Simulation summary

At the DFT (LDA) level, a bilayer of PtSSe (S-Pt-Se from the bottom) on PtSSe (Se-Pt-S from the bottom) midway between AcB CbA and AcB AcB stacking (sites lettered from the bottom, anions in capitals) (remark: not checked against measurements) shows an E_rel (reference: AcB CbA stacking) of -9.44 meV per unit cell and a spacing of the atomic planes bounding the van der Waals gap of 2.734 Å.